Q: What does DD-r²SCAN give for the carbon–scandium complex (C_i–Sc_Si) in 4H-silicon carbide in #186 (cubic-like Si lattice site (k), N↑ − N↓ = 1 at charge 0 and 0 at charge -1 (moments in μB), local-minimum but not lowest-energy structure at charge -1) (remark: such values missed their lab check)?
A: The emission linewidth at 0 K for electron capture by the 0 charge state is 0.46 eV and the spectral width of the emission at T = 0 K (h⁺ capture, initial q = -1) is 0.47 eV.

Task: estimate the HISS result for a germanium atom occupying a lanthanum lattice site (GeLa) in hexagonal lanthana in #164 (total magnetic moment 1 μB for q = 0 and 0 μB for q = -1, metastable configuration at q = -1) (remark: one charge is never the lowest (negative U); one vibration describes it poorly; the host also self-traps holes; such values missed their lab check).
Answer: spectral width of the emission at T = 0 K (h⁺ capture, initial q = -1) 0.46 eV

Q: What does DD-r²SCAN give for the vacancy–zinc complex (VN–ZnGa) in wurtzite gallium(III) nitride in #186 (spin state with total moment 0 μB for defect charge +2 and 1 μB for defect charge +1) (remark: one charge is never the lowest (negative U); such values missed their lab check)?
A: The emission linewidth at 0 K for electron capture by the +2 charge state is 0.41 eV.

Q: What does HISS give for the phosphorus–phosphorus complex (PSi–PSi) in β-silicon nitride in #176 (total magnetic moment 1 μB for q = +1 and 0 μB for q = 0, metastable configuration at q = 0) (remark: one charge is never the lowest (negative U); such values missed their lab check)?
A: The emission linewidth at 0 K for electron capture by the +1 charge state is 0.64 eV and the spectral width of the emission at T = 0 K (h⁺ capture, initial q = 0) is 0.65 eV.

Q: What does hybrid DFT (HSE06) give for the lanthanum–carbon complex (LaHf–CO) in monoclinic hafnia (O site with Hf coordination number 4 and average bond distance 2.20 Å, supercell moment 1 μB for charge -2, 0 μB for charge -3, metastable atomic arrangement for charge -3) (remark: the pair isn't bound at some charges; such values missed their lab check)?
A: The emission linewidth at 0 K for electron capture by the -2 charge state is 0.47 eV.

Task: estimate the HISS result for Hf on Ga's site next to a vacancy of O in β-Ga2O3 in C2/m (on the Ga site with 6 O neighbours at a mean 2.00 Å and the O site with 4 Ga neighbours at a mean 2.01 Å, net spin 1 μB at charge +2 and 0 μB at charge +1, in a metastable form at charge +2 and +1) (remark: one charge is never the lowest (negative U); the pair isn't bound at some charges; such values missed their lab check).
Answer: emission linewidth at 0 K for electron capture by the +2 charge state 0.51 eV

Q: What does DD-r²SCAN give for a vacancy of O in alpha-quartz GeO2 in P3121 (net spin 1 μB at charge +1 and 0 μB at charge 0, in a metastable form at charge +1) (remark: one charge is never the lowest (negative U); such values missed their lab check)?
A: The emission linewidth at 0 K for electron capture by the +1 charge state is 0.62 eV and the spectral width of the emission at T = 0 K (h⁺ capture, initial q = 0) is 0.49 eV.

Task: estimate the HISS result for Zn on B's site in BN in F-43m (net spin 1 μB at charge 0 and 0 μB at charge -1) (remark: such values missed their lab check).
Answer: emission linewidth at 0 K for electron capture by the 0 charge state 0.59 eV

Q: What does HISS give for a strontium atom occupying an aluminum lattice site (SrAl) in wurtzite aluminum nitride (total magnetic moment 3 μB for q = +2 and 2 μB for q = +1, metastable configuration at q = +1) (remark: the spin is unsure; such values missed their lab check)?
A: The emission linewidth at 0 K for electron capture by the +2 charge state is 0.52 eV.

Task: estimate the DFT (r2SCAN) result for a substitutional rhodium dopant (RhC) in carbon in #227 (spin state with total moment 1 μB for defect charge 0 and 0 μB for defect charge -1) (remark: the spin is unsure; such values missed their lab check).
Answer: spectral width of the emission at T = 0 K (h⁺ capture, initial q = -1) 0.22 eV

Q: What does HISS give for Zn on Hf's site in HfZrO4 in Pc (net spin 1 μB at charge -1 and 0 μB at charge -2) (remark: one charge is never the lowest (negative U); such values missed their lab check)?
A: The emission linewidth at 0 K for electron capture by the -1 charge state is 0.58 eV.

Q: What does HISS give for Pb on Zr's site in monoclinic ZrO2 in P21/c (net spin 1 μB at charge -1 and 0 μB at charge -2) (remark: one charge is never the lowest (negative U); such values missed their lab check)?
A: The emission linewidth at 0 K for electron capture by the -1 charge state is 0.61 eV.

Task: estimate the DFT (r2SCAN) result for the hydrogen–nitrogen complex (H_i–N_As) in ZB gallium(III) arsenide (spin state with total moment 0 μB for defect charge +1 and 1 μB for defect charge 0) (remark: such values missed their lab check).
Answer: spectral width of the emission at T = 0 K (h⁺ capture, initial q = 0) 0.18 eV

Q: What does DD-r²SCAN give for a copper atom occupying a cadmium lattice site (CuCd) in zinc blende cadmium telluride (spin state with total moment 1 μB for defect charge 0 and 0 μB for defect charge -1) (remark: such values missed their lab check)?
A: The emission linewidth at 0 K for electron capture by the 0 charge state is 0.10 eV and the spectral width of the emission at T = 0 K (h⁺ capture, initial q = -1) is 0.08 eV.

Q: What does DFT (r2SCAN) give for a substitutional technetium dopant (TcSi) in c-silicon (spin state with total moment 1 μB for defect charge 0 and 0 μB for defect charge -1) (remark: such values missed their lab check)?
A: The emission linewidth at 0 K for electron capture by the 0 charge state is 0.11 eV and the spectral width of the emission at T = 0 K (h⁺ capture, initial q = -1) is 0.10 eV.

Task: estimate the DFT (r2SCAN) result for the vacancy–germanium complex (VO–GeAl) in corundum (aluminum oxide) (spin state with total moment 1 μB for defect charge 0 and 0 μB for defect charge -1) (remark: such values missed their lab check).
Answer: spectral width of the emission at T = 0 K (h⁺ capture, initial q = -1) 0.68 eV

Q: What does DD-r²SCAN give for the hydrogen interstitial (H_i) in sphalerite zinc telluride (spin state with total moment 0 μB for defect charge +1 and 1 μB for defect charge 0) (remark: one charge is never the lowest (negative U); such values missed their lab check)?
A: The spectral width of the emission at T = 0 K (h⁺ capture, initial q = 0) is 0.23 eV.

Task: estimate the HISS result for a palladium atom occupying a gallium lattice site (PdGa) in cubic gallium(III) phosphide (spin state with total moment 2 μB for defect charge -1 and 1 μB for defect charge -2) (remark: the spin is unsure; such values missed their lab check).
Answer: emission linewidth at 0 K for electron capture by the -1 charge state 0.14 eV and spectral width of the emission at T = 0 K (h⁺ capture, initial q = -2) 0.15 eV

Q: What does hybrid DFT (HSE06) give for a cobalt atom occupying a hafnium lattice site (CoHf) in hafnon (hafnium orthosilicate) (spin state with total moment 4 μB for defect charge -1 and 3 μB for defect charge -2) (remark: such values missed their lab check)?
A: The emission linewidth at 0 K for electron capture by the -1 charge state is 0.54 eV and the spectral width of the emission at T = 0 K (h⁺ capture, initial q = -2) is 0.52 eV.

Q: What does DD-r²SCAN give for a technetium atom occupying an indium lattice site (TcIn) in bixbyite indium(III) oxide (In site with O coordination number 6 and average bond distance 2.18 Å, supercell moment 2 μB for charge +2, 3 μB for charge +1, metastable atomic arrangement for charge +2) (remark: such values missed their lab check)?
A: The emission linewidth at 0 K for electron capture by the +2 charge state is 0.54 eV.